Calculated properties

- Co4PtPd2Ni3 (P4mm), at 5 GPa: PBEsol cell parameter a 2.566 Å, c 17.65 Å, ρ 11.71 g/cm3, average nearest-neighbor distance 2.469 Å, smallest first-neighbour distance of platinum 2.566 Å, d_max from Pt to its first coordination shell 2.796 Å
- F (No. 69): HSE06+D3 cell parameter a 3.269 Å, b-axis lattice constant 5.310 Å, c 7.344 Å, ρ 1.980 g/cm3, average nearest-neighbor distance 1.389 Å [measured: F2 (solid): density = 1.9 g/cm³]
- α-Ti3C2Si: r2SCAN cell parameter a 3.067 Å, c 17.69 Å, ρ 4.511 g/cm3, average nearest-neighbor distance 2.205 Å, smallest first-neighbour distance of titanium 2.087 Å, d_max from Ti to its first coordination shell 2.186 Å [measured: a = 3.068 Å, density = 4.5 g/cm³ (312 MAX phase)]
- RbKMoCl4Br2 (No. 5), uniaxial strain ε = +1.2% along [001]: r2SCAN cell parameter a 10.02 Å, b-axis lattice constant 9.920 Å, c 7.301 Å, ρ 3.246 g/cm3, average nearest-neighbor distance 2.671 Å, smallest first-neighbour distance of rubidium 3.509 Å
- Au2Co2TeO6 (No. 12), +4.5% biaxial strain parallel to (010): r2SCAN cell parameter a 5.589 Å, b-axis lattice constant 9.013 Å, c 6.621 Å, ρ 7.543 g/cm3, average nearest-neighbor distance 2.005 Å, smallest first-neighbour distance of tellurium 1.928 Å
- BeCdHg4Zn2Te8 (Cm): r2SCAN cell parameter a 30.53 Å, b-axis lattice constant 4.465 Å, c 7.756 Å, ρ 6.737 g/cm3, average nearest-neighbor distance 2.698 Å, interaxial angle β in the conventional cell 104.6 °
- K3NiO2 (No. 136), -1% biaxial strain parallel to (110): PBEsol cell parameter a 5.998 Å, c 6.837 Å, ρ 2.809 g/cm3, average nearest-neighbor distance 2.201 Å, smallest first-neighbour distance of oxygen 1.739 Å, d_max from O to its first coordination shell 1.747 Å
- Sn2Ge2SeTe3 (No. 6), uniaxial strain ε = +0.8% along [010]: r²SCAN+rVV10 cell parameter a 4.651 Å, b-axis lattice constant 4.227 Å, c 11.87 Å, ρ 6.007 g/cm3, average nearest-neighbor distance 2.727 Å, smallest first-neighbour distance of germanium 2.510 Å
- AlSiSb (No. 156), -3% biaxial strain parallel to (11-20): r2SCAN cell parameter a 4.114 Å, c 10.09 Å, ρ 3.874 g/cm3, average nearest-neighbor distance 2.496 Å, smallest first-neighbour distance of silicon 2.413 Å, d_max from Si to its first coordination shell 2.560 Å
- U2W (No. 139): r2SCAN cell parameter a 3.423 Å, c 9.666 Å, ρ 19.35 g/cm3, average nearest-neighbor distance 2.838 Å
- GaSe2 (No. 1), uniaxial strain ε = +2.4% along [100]: HSE06 cell parameter a 3.978 Å, b-axis lattice constant 6.325 Å, c 7.189 Å, ρ 4.642 g/cm3, average nearest-neighbor distance 2.369 Å, smallest first-neighbour distance of selenium 2.327 Å
- WPt5 (No. 123), under 5 GPa pressure: r2SCAN cell parameter a 2.748 Å, c 12.00 Å, ρ 21.24 g/cm3, average nearest-neighbor distance 2.739 Å, smallest first-neighbour distance of tungsten 2.730 Å, d_max from W to its first coordination shell 2.748 Å